Calculated properties

Zn0.891Cd0.109S [F-43m], random alloy / r2SCAN / formation enthalpy: -1.0 eV/atom
ZrO1.875S0.125 [P21/c], random alloy / r2SCAN / formation enthalpy: -3.5 eV/atom
Cu<sub>2</sub>CdSnTe<sub>0.4</sub>S<sub>3.6</sub> [I-42m], random solid solution / r²SCAN+rVV10 / formation enthalpy: -0.5 eV/atom
Sr0.75Ba0.25Bi2Ta2O9 [I4/mmm], random alloy / r2SCAN (remark: The cell didn't keep the structure that is given, since the atoms of one kind of site moved 0.44 Å together, so its values are those of a distorted form) / formation enthalpy: -2.6 eV/atom
CdSn2As2 [R-3m] / r²SCAN+rVV10 / formation enthalpy: -0.1 eV/atom
Pr2(HPO3)3·H2O [P21/c] / r2SCAN / formation enthalpy: -2.2 eV/atom
CuGa<sub>0.75</sub>Fe<sub>0.25</sub>S<sub>2</sub> [I-42d], random solid solution / r2SCAN / formation enthalpy: -0.7 eV/atom
Ta0.5Hf0.5B2 [P6/mmm], random alloy / r2SCAN / formation enthalpy: -0.9 eV/atom